Calculated properties

orthorhombic NbMoPt4 (space group Pmmm) by PBEsol (remark: without LO-TO splitting) => ω_max(Γ) 215 cm⁻¹
cubic GaP (gallium monophosphide) (space group Pa-3), keeping the GaAs lattice by r²SCAN => mean nearest-neighbour distance 2.348 Å, average distance from the P site to its 4 nearest neighbors 2.479 Å